- intermetallic NbAl3 in I4/mmm, vacancy-mediated migration of zirconium, substitutional on the Al site, paired with V_Al: RPBE on r2SCAN geometries (remark: not checked against measurements) solute-vacancy binding energy (positive if they attract) 0.15 eV
- anatase TiO2 in I41/amd, Ni on Ti's site, charge -1, spin 1/2, about D2d symmetry, nucleus: Ti with 6 O at 1.85 to 1.99 Å, 3.75 Å from the atom with the most spin, mean of 4 alike: hybrid DFT (HSE06) (remark: not checked against measurements) quadrupole coupling eQVzz/h of ⁴⁷Ti -13.9 MHz, field-gradient asymmetry η 0.30
- Tb-doped polar orthorhombic ZrO2 (Pca2₁) with Tb on 6.25% of cation sites and charge-compensating vacancies on 1.56% of O sites, zero stress, single Zr30Tb2O63 SQS, homogeneous polarization switching via the tetragonal phase: DFT (r2SCAN) (remark: not checked against measurements) switching barrier 26.7 meV per formula unit, energy of the reversed state relative to the start, with the dopants left in place 13.5 meV per formula unit, spontaneous polarization (half the charge switched along c) 46.3 μC/cm²
- bare Ir(111), ordered monolayer of the thiol C7H8S (R-SH → RS* + ½ H2, R = benzyl), 4.49 molecules per nm², 2 per cell: rev-vdW-DF2 (remark: not checked against measurements) work function of the uncoated surface 5.79 eV
- α-quartz SiO2 in P3221, zirconium-sulfur pair (Zr_Si–S_O), μ_tot(q = +2) = 0 μB, μ_tot(q = +1) = 1 μB, q = +1 in a metastable atomic configuration: DD-r2SCAN (remark: it has rearranged away from the named sites; a lower electronic state was found; such values missed their lab check) relaxation energy (charge +2, from the geometry of charge +1) 3.30 eV, relaxation energy (charge +1, from the geometry of charge +2) 4.02 eV
- chd adsorbed on Ru(0001) precovered with 2.5 acac per nm², 1.59 nm² cell, acac: acetylacetonate, chd: 1,3-cyclohexadiene: RPBE//rev-vdW-DF2 (remark: the same calculation in rev-vdW-DF2 missed its lab check on clean surfaces; the clean surface's cell may differ in width) change in adsorption energy from the clean surface (positive if weaker) 1.37 eV
- gas-phase dissociation Te(OiPr)2⁺ → Te(OiPr)⁺ + OiPr: ωB97M-V//ωB97X-D3(BJ) (remark: not checked against measurements) dissociation energy at 0 K 2.86 eV
- fluorine-doped 2H-WSe2 (P63/mmc) at a doping level of 6.7×10²⁰ atoms/cm³ (2.08% Se-site substitution), 3D bulk layered phase, charge-neutral ordered dopants, undoped r2SCAN+rVV10 cell, dopant site with only a mirror plane (m), no spin-orbit: TASK on r2SCAN+rVV10 geometries (remark: not checked against measurements; another form is close in energy, and other methods may prefer it; one dopant per cell can't show mixed charge states) number of free carriers per dopant in the host's bands 0.00